{"formula": "Sc6RuSe2", "sg": "P-62m", "xc": "LDA", "density of states within about 0.4 eV of the Fermi level [states/eV per atom]": 1.014}
{"formula": "Y3Ir2Ga9", "sg": "C2/m", "case": "neutral Y_Ir center, 28-atom simulation cell", "xc": "r²SCAN", "density of states within about 0.4 eV of the Fermi level [states/eV per atom]": 0.314}
{"formula": "Pt2Cu3", "sg": "P42/m", "case": "neutral Cu vacancy (next to 6 Cu and 6 Pt), 40-atom cell", "xc": "r²SCAN", "density of states within about 0.4 eV of the Fermi level [states/eV per atom]": 0.626}
{"formula": "RhPd7", "sg": "Fm-3m", "case": "neutral Rh vacancy, 32-atom cell", "xc": "HSE03", "density of states within about 0.4 eV of the Fermi level [states/eV per atom]": 1.387}
{"formula": "Ta7Mo", "sg": "C2/m", "case": "Nb substituting for Ta (next to 8 Ta), 1 in 28", "xc": "HSE06", "density of states within about 0.4 eV of the Fermi level [states/eV per atom]": 0.970}
{"formula": "CoSe", "sg": "P-3m1", "case": "As_Se center, 1 out of 18", "xc": "LDA", "density of states within about 0.4 eV of the Fermi level [states/eV per atom]": 0.946}
{"formula": "GaAl2N2As", "sg": "P1", "case": "neutral Al_As center (site 2 of 2), 24-atom simulation cell", "xc": "r²SCAN", "density of states within about 0.4 eV of the Fermi level [states/eV per atom]": 0.097}
{"formula": "MgTa2Pd9", "sg": "P4/mmm", "xc": "HSE12s", "density of states within about 0.4 eV of the Fermi level [states/eV per atom]": 0.371}